Hf(NH<sub>3</sub>)Cl<sub>2</sub>(ads) → Hf(NH<sub>3</sub>)Cl(ads) + Cl(ads) on HfN(100) with mixed Hf/N termination by RPBE//rev-vdW-DF2 (remark: this method puts whole depositions too far uphill) → reaction energy (each species adsorbed separately) 0.61 eV
Si–Ge bond cleavage in SiH<sub>2</sub>F-GeH<sub>3</sub> (a cluster model of SiGe) by F⁻ in aqueous solution, associative pathway, 3 additional explicit waters, etchant concentration 1 mol/L by ωB97M-V/SMD//B3LYP-D4 (remark: this method missed its lab check; no saddle was found, so a constrained structure stands in for it) → Gibbs energy of the third transition state relative to the separated reactants (Si-O forms, 25 °C) 28.5 kJ/mol
solid Ga(C5H15N2Si)3 (C5H15N2Si has SMILES CN(C)[N-][Si](C)(C)C), hypothetical molecular crystal isostructural with its indium counterpart, space group P-1, 4 formula units per primitive cell by PBE0-D4//rev-vdW-DF2 (remark: the same calculation in rev-vdW-DF2 missed its lab check on differences between like compounds) → static sublimation energy (no vibrations) 111.1 kJ/mol, sublimation enthalpy at 298 K (estimated as the static energy minus 2RT) 106.2 kJ/mol, D4 dispersion part of the static sublimation energy 130.7 kJ/mol
gas-phase oxidative addition WCp2 + HI → WHCp2I by PW6B95-D3(BJ)//ωB97X-D3(BJ) (remark: the same calculation in ωB97M-V missed its lab check on transition metals' reaction enthalpies; strong spin-orbit coupling is left out) → reaction enthalpy at 298 K -251.6 kJ/mol
regular Ge-Ge bond decorated with 2 H near the Ge(001)/GeO<sub>2</sub> interface, at a depth of 1.1 Å in the Ge from interface 1 by HSE06 (remark: one site in one model; the passivant doesn't stay bonded at the defect; its depth differs with its charge; not checked against measurements) → binding energy (positive if bound) relative to 2 separate atoms of interstitial H 6.3 Å into the Ge (Fermi level at the VBM of Ge) 2.43 eV
amorphous In-Ga mixed oxide with a molar In-to-Ga ratio of 2:1, In atom (bonded to 4 O; to 5 O without the defect; 2.23 Å from the defect) at an O vacancy with one H 4.3 Å away (charge -1; as H on metal; the missing O was bonded to 2 In and 1 Ga; the metals nearest to the vacant site are In at 1.8 Å, In at 2.0 Å, In at 2.2 Å, In at 2.3 Å and In at 3.8 Å) by r2SCAN (remark: such values missed their lab check, which had only other elements; a learned potential made the glass; it may ionize in a larger cell; metals trap two of the electrons, and in HSE06 such forms are almost never as stable as charge +1) → quadrupole coupling C_Q of ¹¹⁵In 241 MHz, field-gradient asymmetry η 0.27
InGaZnO<sub>4</sub> (R3m) with [Hf_In] = 4.9×10²⁰ cm⁻³ (4% of all In sites), separate Ga and Zn layers, neutral dopants (periodic supercell), pristine r2SCAN lattice, site symmetry 3m, spin-orbit coupling excluded by TASK on r2SCAN geometries (remark: not checked against measurements; another form is close in energy, and other methods may prefer it) → Fermi level above the conduction band edge (undoped host with as many electrons in rigid bands) 0.714 eV, density of states at the Fermi level (undoped host with as many electrons in rigid bands) 1.2e+21 per eV per cm³
reaction Si3H8* → SiH3SiH2* + SiH3* on Si-terminated CoSi2(111) precovered with 0.7 iPr-dad per nm², 1.49 nm² cell, iPr-dad: 1,4-diisopropyl-1,4-diazabutadiene by harmonic transition-state theory on r2SCAN+rVV10//rev-vdW-DF2 (remark: the same calculation in rev-vdW-DF2 missed its lab check on clean surfaces' barriers) → log10 of the forward rate constant in s⁻¹ (200 °C) 3.7, log10 of the forward rate constant in s⁻¹ (300 °C) 5.1, log10 of the forward rate constant in s⁻¹ (400 °C) 6.1, log10 of the backward rate constant in s⁻¹ (300 °C, per site at unit coverages) -10.6, log10 of the reaction probability per collision from the gas (300 °C, if the layer doesn't block it) -6.2
uncharged 180° domain wall in a CuInP2S6-type monolayer of CuInP2Se6, at +2% biaxial strain, started between two rows of mobile ions, two walls per 2 cells by LDA (remark: not checked against measurements; the wall may be at a saddle, and functionals differ widely) → wall energy (negative if stripes are preferred) 0.01 meV/Å, peak polar displacement between the walls as a share of the uniform layer's 1
B4 ZnO, Na–N complex (Na<sub>Zn</sub>–N<sub>O</sub>), defect charge +2, C1 point symmetry by HSE06 at r2SCAN's lattice → bond length N-O (at the defect) 1.239 Å
cubic In<sub>2</sub>O<sub>3</sub>, Ti–C complex (Ti<sub>In</sub>–C<sub>O</sub>), charge +2, spin 1/2, on the In site with 6 O at a mean 2.19 Å, about C1 symmetry, nucleus: C with 1 O at 1.37 Å, 1 Ti at 1.99 Å and 2 In at 2.40 to 2.46 Å, part of the defect and with the most spin by PBEsol on HSE06 geometries → isotropic ¹³C hyperfine coupling a 35.5 MHz, axial ¹³C hyperfine coupling b (A∥ = a + 2b) 41.1 MHz, net spin on the atom (in its Voronoi cell) 0.493 electrons
Ta(110) clean surface, reaction Hf(NMe2)4 → Hf(NMe2)3* + NMe2* (dissociative adsorption), 1.23 nm² simulation cell by RPBE//r2SCAN+rVV10 (remark: not checked against measurements) → adsorption energy before reaction (negative if bound) -0.09 eV, reaction energy (from the separated reactants to the product) 0.53 eV, reaction energy (from the separated reactants to the product, at the best site found) -0.43 eV
monoclinic ZrO2 (P21/c), Al on Zr's site next to Al on Zr's site, charge -1, spin 1/2, about C1 symmetry, nucleus: Al with 4 O at 1.84 to 1.88 Å, part of the defect, 2.65 Å from the atom with the most spin by r2SCAN on HSE06 geometries (remark: this charge is never the stable one; the isotropic part lacks core polarization) → isotropic ²⁷Al hyperfine coupling a -12.4 MHz, axial ²⁷Al hyperfine coupling b (A∥ = a + 2b) 0.38 MHz
a-Hf<sub>0.5</sub>Zr<sub>0.5</sub>O<sub>2</sub> on a-SiO<sub>2</sub>, O atom (bonded to 3 Zr at 2.02 to 2.12 Å; 2.8 Å from the defect's centre; 5.6 Å into the amorphous Hf0.5Zr0.5O2 from the interface) at interstitial H (charge -1; 3.0 Å into the amorphous Hf0.5Zr0.5O2 from the interface) in a stack by PBEsol ΔSCF on HSE06 geometries (remark: atoms' shifts narrowly missed their lab check; one small model of the interface) → core-level O 1s binding-energy shift (relative to the same atom without the defect) -0.15 eV, initial-state part of the O 1s shift (relative to the same atom without the defect) -0.13 eV, final-state (screening) part of the O 1s shift (relative to the same atom without the defect) -0.02 eV
α-cristobalite SiO<sub>2</sub>(101) with a single-silanol density of 4.9 nm⁻², band of the antisymmetric N-C stretch of CH3 bonded to N (mixed with the rock of CH3 bonded to N; the lower in wavenumber of 2 such; one mode per cell) at the reacting site before the step O-Hf(C5H5)(NMe2)2* → O-HfH(C5H5)(NMe2)* + MeN=CH2 (earlier: HfCp(NMe2)3 binds at O-H and loses NMe2 as HNMe2), slab model with a cell area of 1.6 nm² by rev-vdW-DF2 (remark: not checked against measurements) → infrared intensity (per cell, field normal to the surface) 0.7 km/mol
amorphous In-Ga mixed oxide with a molar In-to-Ga ratio of 1:2, 13 O atoms (those within 4 Å of the defect) at an O vacancy (charge 0; the missing O was bonded to 2 Ga; nearest metals Ga at 1.6 Å, Ga at 1.7 Å, Ga at 2.6 Å, In at 3.3 Å and In at 3.5 Å) by r2SCAN (remark: not checked against measurements; a learned potential made the glass) → mean initial-state O 1s binding-energy shift (relative to the same atoms without the defect) -0.02 eV
H<sub>2</sub>O<sub>2</sub>-mediated Ti–O bond scission in the TiO<sub>2</sub> model cluster Ti(OH)<sub>2</sub>F-OTi(OH)<sub>3</sub> in water without cleavage of the etchant's O–O bond, microsolvated by 3 extra waters, 1 mol/L etchant, metal binds the entering ligand first by B3LYP-D4/C-PCM (remark: this method missed its lab check; the metal has fewer neighbors than in many solids, so may react far more easily than its film; the metal may hold too few waters; ωB97M-V's barriers on metals are below measured ones; forms with a further bridge, which can be much lower, were left out) → Gibbs energy rise at 25 °C (between the two points that set ωB97M-V's barrier) 27.5 kJ/mol
reactant complex (RC) for the ligand-exchange reaction HfH<sub>2</sub>Cl<sub>2</sub> + AlH<sub>3</sub> → HfH<sub>3</sub>Cl + AlH<sub>2</sub>Cl in the gas phase, 2S+1 = 1 by ωB97X-D3(BJ) → H-Al Mayer bond order (additional bond between the two reactants) 0.63, total Hirshfeld charge on the first reactant's atoms -0.12 e
second TS in the aqueous Ga-As bond-breaking reaction between HF and the Ga(OH)<sub>2</sub>(H<sub>2</sub>O)-AsH<sub>2</sub> cluster model of GaAs, 6 further explicit waters, etchant at 1 mol/L, a path on which the metal first binds the new group; at this point: 2 H transfers by ωB97M-V/SMD//B3LYP-D4 → Ga-As Wiberg bond order (bond to the leaving group) 0.83, intrinsic atomic orbital charge on the central Ga 1.17 e, intrinsic atomic orbital charge on the leaving As 0.17 e
gas-phase dissociative electron attachment e⁻ + SbH(tBu)2 → SbH(tBu)⁻ + tBu by PBE0-D3(BJ)//ωB97X-D3(BJ) (remark: not checked against measurements) → thermochemical threshold energy at 0 K 0.74 eV
(V_N + 2H) defect near the interface of Si<sub>3</sub>N<sub>4</sub> with the Si(001) substrate, 0.3 Å into the a-Si<sub>3</sub>N<sub>4</sub> from interface 1 by r2SCAN (remark: one site in one model; the defect moves or rebonds away from this site; not checked against measurements) → binding energy (positive if bound) relative to 2 free H atoms (charge -1 before and after) 7.00 eV, binding energy (positive if bound) relative to 2 free H atoms (Fermi level at mid-gap of Si) 7.62 eV, binding energy (positive if bound) relative to 2 free H atoms (Fermi level at the CBM of Si) 7.00 eV
(110) face of rutile TiO<sub>2</sub> without adsorbates, etch step *OH + *OH → *O + H2O(g) (H2O forming from OH and a neighbouring OH; once the site has reacted with 2 HCl), in-plane supercell area: 1.15 nm2 by ωB97M-V//r2SCAN+rVV10 (remark: not checked against measurements; sensitive to the slab's thickness; the initial surface may have a lower form) → activation barrier 1.64 eV, reverse barrier (from the adsorbed products) 1.05 eV
tenth transition state in the aqueous cleavage of the Si-N bond of Si(NH2)3-N(SiH3)2 (a cluster model of silicon nitride) by HF with H3PO4, 3 further explicit waters, etchant at 1 mol/L, its parts already together, associative path; at this point: Si-N breaks by ωB97M-V/SMD//B3LYP-D4 → Si-N Wiberg bond order (bond to the leaving group) 0.10, intrinsic atomic orbital charge on the central Si 1.84 e, intrinsic atomic orbital charge on the leaving N -1.17 e
OH-terminated monoclinic HfO<sub>2</sub>(001) (7.6 bridging OH nm⁻²), band of the bend of OH bonded to two Hf (the highest in wavenumber of 4 such; one mode per cell) at the reacting site after the step O-H* + HfCl4 → O-HfCl3* + HCl, slab model with a cell area of 1.1 nm² by PBEsol (remark: not checked against measurements; the product may have lower forms) → infrared intensity (per cell, field normal to the surface) 0.1 km/mol